Within DFT (LDA), the (110) LaPtAuGa2 surface [P4/nmm, #129] (film 8.7 angstroms in thickness) is found to have a theoretical band gap of 0.0 eV. Within MACE-MPA-0 (machine-learned potential), a neutral Sn-on-Ni antisite in Y5Ni2Sn [Fmmm] (32-atom cell, from the pure elements) is found to have a formation energy of -0.7 eV. Within HISS, the (100) ordered MgS0.8Se0.2 surface [I4/mmm, #139] (film 7.4 angstroms in thickness) is found to have an ionization energy of 5.5 eV. Within DFT-r2SCAN, a manganese dopant on an iron site in NaFeO2 (sodium ferrite) [Pc, #7] (1 in every 8 substituted) is found to have a net spin moment of the cell of 1 μB and a largest spin moment on one atom of 3.686 μB. A neutral silicon-on-tin antisite in SnGeSi12 [R3m, #160] (56-atom supercell) was studied in DFT-HSE06, where its theoretical widest gap near the Fermi level equals 0.690 eV and its theoretical gap between filled and empty levels equals 0.690 eV. Within DFT-HSE06, EuNiSi2 [Cmcm, #63] (remark: not the ground state) is found to have a theoretical band gap of 0.0 eV. Within DFT-PBEsol, a neutral indium vacancy defect in Cu6InSi [Pmm2, #25] (vs. pure elements, 32 atoms/cell) is found to have a formation energy of 1.5 eV. Within DFT-PBEsol, the (100) surface of Co2PtNi [I4/mmm] (7.2 Å film) is found to have a work function of 5.0 eV. ZrTa2Nb3 [P4/mmm, #123] was studied in PET-OMAD-S (machine-learned potential), where its shear modulus (Hill average) equals 17.51 GPa, its Young's modulus (Hill average) equals 50.33 GPa, its elastic constant C11 equals 166.3 GPa, its elastic constant C12 equals 125.7 GPa, its elastic constant C13 equals 115.3 GPa and its elastic constant C33 equals 167.0 GPa. The (100) surface of BaMgY2O5 [Immm] (3.8 Å film) was studied in TPSS (remark: doubtful: it includes the strain energy of another functional's geometry), where its surface energy equals 1.0 J/m2. Within HSE06+D3(BJ), a sheet of HBiSe2O6 [Cmc21, #36] (1 layer thick) (remark: doubtful) is found to have an electron affinity of 2.5 eV. Within MACE-MPA-0+D3(BJ) (machine-learned potential), ScBiSb2Se6 [Cm, #8] is found to have a bulk modulus of 35 GPa. Within DFT-HSE06, the (10-10) ScAuIn surface [P63/mmc, #194] (film 4.1 angstroms in thickness) is found to have a density of states within about 0.2 eV of the Fermi level of 0.439 states/eV per atom. Within DFT-r2SCAN, a neutral interstitial hydrogen atom in HfPd2Ag [P4/mmm, #123] (vs. pure elements, 32 atoms/cell) (remark: doubtful) is found to have a formation energy of 0.3 eV. A neutral cesium interstitial in Cs2IrPdO6 [P-3m1, #164] (30-atom supercell) was studied in DFT-PBEsol (remark: not the ground state; doubtful: the moment doesn't fit the electron count, so bands are partly filled on this k-mesh), where its net spin moment of the cell equals 2.254 μB and its largest spin moment on one atom equals 1.042 μB. Within DFT-r2SCAN, CuCd2InSe4 [Cm, #8] is found to have a shortest distance between two atoms of 2.441 Å. Within DFT-HSE06, ordered Cd0.8Zn0.2S [I-4, #82] is found to have a theoretical widest gap near the Fermi level of 2.311 eV and a theoretical gap between filled and empty levels of 2.311 eV. BaPdInGa [R3m, #160] was studied in DFT-r2SCAN, where its volume equals 27 Å³/atom. Within PET-MAD-S 1.6 (machine-learned potential), TlHgCl3 [Pnma] is found to have a volume of 28 Å³/atom. A neutral H interstitial in Pd4Au2Ag [P1] (28-atom cell) was studied in DFT-r2SCAN, where its density of states within about 0.4 eV of the Fermi level equals 0.850 states/eV per atom. Within DFT-PBEsol, Zr4Ru3PtGe4 [Pm, #6] is found to have a volume of 17 Å³/atom. Within DFT-HSE06, the (101) Ti4FeRh surface [P4/mmm, #123] (film 5.7 angstroms in thickness) is found to have a work function of 3.2 eV. Within DFT-r2SCAN, the (10-10) La3Rh2CuIn3 surface [P-62m, #189] (film 13.0 angstroms in thickness) is found to have a surface energy of 1.1 J/m2. Within DFT-r2SCAN, HfTi3Ni2Si4 [Amm2] is found to have a bulk modulus of 170 GPa.